First-principles data

GGA-PBE run on Y₂GaAsN₄ (space group P3m1), external pressure of 3 GPa finished: density of electronic states g(E) within roughly 0.2 eV on either side of the Fermi level = 0.076 states/eV per atom